First-principles data

Task: estimate the r²SCAN+rVV10 result for rhombohedral BiSc(BO3)2 (R-3, #148).
Answer: magnetic moment 0.00 μB per atom

Task: estimate the r²SCAN+rVV10 result for tetragonal CsFeAs (P4/nmm, #129).
Answer: magnetic moment 0.00 μB per atom